Computed values

In experiments on AlP (F-43m), the microindentation hardness is 5.5 GPa. When wurtzite AlP (P63mc) is calculated with GFN1-xTB (tight binding), the Hill shear modulus is 37.13 GPa, the Hill Young's modulus EH is 94.41 GPa, the ΔE relative to the ZB phase is 4.18 meV per atom, the Voigt-Reuss-Hill Poisson ratio ν_VRH is 0.271, the estimated Vickers hardness (empirical correlation) is 5.607 GPa and the polycrystalline longitudinal sound velocity is 7.274 km/s. When titanium manganese niobium oxide (TiMn2NbO8) (Cmmm, No. 65) is calculated with PET-OMat-S (machine-learned potential) (remark: not the ground state), the Hill shear modulus is 91.02 GPa, the Hill Young's modulus EH is 234.0 GPa, the Voigt-Reuss-Hill Poisson ratio ν_VRH is 0.285, the polycrystalline longitudinal sound velocity is 7.979 km/s, the transverse sound velocity vt of the polycrystalline aggregate is 4.374 km/s and the θD from elastic constants is 652.5 K. When ordered Si0.5Ge0.5 (P21/m, No. 11) is calculated with MACE-MPA-0 (machine-learned potential), the V/N is 21.7 Å^3/atom. When barium platinum antimonide (BaPtSb) (P-6m2, No. 187) is calculated with DFT (PBEsol), the DOS near EF (about ±0.2 eV) is 0.677 states/eV per atom. When Co6ZrPtGe5 (P-6m2) is calculated with DFT (PBEsol), the V/N is 13.0 Å^3/atom. We ran DFT (PBEsol) on bronze-phase TiO2 (under uniaxial strain of -1% in the [010] direction) and found that its energy relative to the unstrained structure is 0.991 meV per atom and its applied uniaxial stress (σ > 0 for tension) is -2.423 GPa. We ran SevenNet-l3i5 (machine-learned potential) on Eu3STe2 (P-3m1, No. 164) and found that its V/N is 32.2 Å^3/atom. When Ba3Al2Sn2 (Immm) (+2.4% biaxial strain in the (001) plane, other dimensions held) is calculated with DFT (PBEsol), the calculated electronic band gap is 0.00 eV.